First-principles data

Within r2SCAN+rVV10, the etch step (*C)2(*CH)CH + H(g) → (*C)2CH2 + *CH• (H• breaking the C-C dimer bond) on dimerized diamond(100)-(2×1) surface with a full monolayer of H, one per dimer atom (1.01 nm² supercell) is found to have a new C–H bond length in the product of 1.09 Å. An O atom (bonded to 4 Zn; 3.28 Å from the defect) at interstitial H (charge -1; as H on metal; nearest metals Zn at 1.7 Å, Ga at 1.8 Å, Zn at 2.2 Å, Zn at 3.0 Å and Zn at 3.1 Å) in gallium zinc oxide (amorphous, 1 Ga per 5 Zn) was studied in LAK on r2SCAN geometries (remark: such values missed their lab check; a learned potential made the glass; usually not the lowest form at this charge; the sign means little, as η is near 1), where its ¹⁷O NMR quadrupolar coupling parameter C_Q equals -2.09 MHz. A Ga atom (bonded to 4 O; 3.04 Å from the defect) at an O vacancy (charge +2; the missing O was bonded to 1 In, 2 Ga and 1 Zn; nearest metals In at 2.3 Å, Ga at 2.3 Å, Ga at 2.4 Å, Zn at 2.9 Å and Ga at 3.0 Å) in amorphous In-Ga-Zn oxide (In:Ga:Zn = 3:2:1) was studied in LAK on r2SCAN geometries (remark: such values missed their lab check; a learned potential made the glass), where its C_Q(⁷¹Ga) equals 8.9 MHz. An N atom (bonded to 2 C and Si) of intact adsorbed SiH(NMe2)3 on clean (0001) surface of β-Si3N4 (adsorbed at an areal density of 0.67/nm²) was studied in PBEsol ΔSCF on r2SCAN+rVV10 geometries (remark: not checked against measurements; the surface is metastable, as it has a lower form; at best metastable, as a reacted form is lower), where its N 1s core-level shift relative to N bonded to 2 C and Si in gas-phase SiH(NMe2)3 equals 1.01 eV. Within B3LYP-D4/C-PCM, the first intermediate in the aqueous cleavage of the Si-Ge bond of SiH2-Ge on an edge of a ten-atom cage cut from silicon and capped with H, as on a (100) face, with Si elsewhere (a cluster model of SiGe) by F⁻ (3 further explicit waters, etchant at 1 mol/L, associative path; at this point: adduct) is found to have a Si–Ge distance to the leaving group of 2.557 Å, a new-bond length d(Si–F) of 1.884 Å and a new bond–leaving group bond angle of 174 deg. the aqueous conversion of [Fe(C6H5O7)(OH)(H2O)2]²⁻ (octahedral, quintet, ligand bound by 1 alcohol OH and 2 carboxyl O, protonated at coordinated alcohol O) to [Fe(C6H5O7)(OH)(H2O)]²⁻ (trigonal bipyramidal, quintet, ligand bound by 1 alcohol OH and 2 carboxyl O, protonated at coordinated alcohol O) (balanced by liquid water; ligand, in any protonation state: citrate) was studied in PBE0-D3(BJ)/SMD//B3LYP-D4 with no outer waters (remark: not checked against measurements), where its standard Gibbs free energy change at 25 °C equals -1.5 kJ/mol. Bi–K co-substituted SrZrO3 perovskite, 1 Bi + 1 K on Sr sites in a 8-f.u. cell (most stable configuration found, fully relaxed, P1 symmetry, pseudocubic a ≤ b ≤ c) was studied in r2SCAN+rVV10 (remark: not checked against measurements; functionals give different space groups; includes local shifts around the defects), where its site-averaged Zr polar displacement δa equals 0.024 Å, its average polar displacement of Zr along b equals 0.026 Å and its polar displacement parallel to c averaged over zirconium sites equals 0.019 Å. Within harmonic transition-state theory on r2SCAN+rVV10//rev-vdW-DF2, the reaction AlH3(N(CH3)3)* → AlH2(N(CH3)3)* + H* on Al/Ni-terminated NiAl(110) precovered with 3.0 (EtCp) per nm² (supercell area of 1.64 nm²) (remark: the same calculation in rev-vdW-DF2 missed its lab check on clean surfaces' barriers; may be too fast, as any rise to the separated fragments isn't counted) is found to have a log10(kf/s⁻¹) at 200 °C of 11.6, a log10(kf/s⁻¹) at 300 °C of 11.9 and a log10(kf/s⁻¹) at 400 °C of 12.1.